At the r²SCAN level, neutral antisite Ta on the Zn sublattice in Al2ZnTa in No. 123 (32-atom supercell) shows a mean outward shift of the defect site's first shell of neighbours of 0.000 Å and a largest shift of a host atom of 0.037 Å.
At the r²SCAN level, neutral antisite Co on the P sublattice in CoPTe in No. 31 (24-atom supercell) shows a mean outward shift of the defect site's first shell of neighbours of 0.006 Å and a largest shift of a host atom of 0.170 Å.
At the r²SCAN level, a neutral Ga vacancy in Mg2AuGaSe4 in I-42m (32-atom cell) shows a mean outward shift of the defect site's first shell of neighbours of -0.123 Å and a largest shift of a host atom of 0.556 Å.
According to r²SCAN, neutral antisite Y on the Ba sublattice (site 1 of 2) in YLaBa2Se4 in No. 10 (32-atom supercell) has a mean outward shift of the defect site's first shell of neighbours of -0.185 Å and a largest shift of a host atom of 0.187 Å.